Computed values

Crystal & System & Theory & Remark & Shortest bond from adsorbate C to surface Rh [Å] & Shortest bond from adsorbate I to surface Rh [Å] & Longest C-H bond length within the adsorbate [Å] & C-C bond length within the adsorbate [Å] & C-I bond length within the adsorbate [Å] \\
\hline
adsorbed CH₃CHI on Rh(111) with preadsorbed F at 9.9 atoms/nm² & simulation cell of 1.01 nm² in the surface plane & rev-vdW-DF2 & an adsorbed state may be short-lived & 2.07 & 2.69 & 1.11 & 1.49 & 2.25 \\